Calculated properties

Y₄Ag₃In in P4/mmm, No. 123; mTASK; average DOS within approximately ±0.2 eV of the Fermi level 0.571 states/eV per atom
WTi2S6 in P-6m2; rev-vdW-DF2; average DOS within approximately ±0.2 eV of the Fermi level 0.287 states/eV per atom